First-principles data

Crystal, Case, Method, Remark, Binding energy offset of the aluminum 2p3/2 photoemission peak from the substrate's own peak [eV]
AlN(10-10) with one OH adsorbed at each top-layer Al site and one H at each top-layer N site, "surface Al atom (bonded to 3 N and O, and to F of the adsorbate; 1.6 Å below the adsorbate-free surface's top heavy atom) beside intact adsorbed WF6, surface concentration Γ = 1.08 nm⁻²", HSE06 ΔSCF on r2SCAN+rVV10 geometries, "its lab check passed, but had no case like this; the surface is metastable, as it has a lower form; partly dissociated, with a bond stretched by over 18%; at best metastable, as a reacted form is lower; a bond of the surface opens", 0.94
clean a-Al2O3 slab, "surface Al atom (bonded to 3 O, and to S of the adsorbate; level with the adsorbate-free surface's top heavy atom) beside reacted EtSH (split into C2H5S (on Al) and H (on O)), surface concentration Γ = 0.90 nm⁻²", PBEsol ΔSCF on r2SCAN+rVV10 geometries, "its lab check passed, but had no case like this; one small patch, and a learned potential made the glass; other products may be lower", -0.60